{"compound": "atomic Cl on the Al-terminated γ-TiAl(110) surface", "system": "indices of the four-atom cell, 1.5 Cl atoms/nm², most stable site", "method": "rev-vdW-DF2", "frozen-host frequency of the lowest-lying of the three vibrational modes of the chlorine atom [cm-1]": 64, "Cl vib. freq. (fixed host, 2nd highest of 3 modes) [cm-1]": 89, "frozen-host frequency of the hardest of the three vibrational modes of the chlorine atom [cm-1]": 213}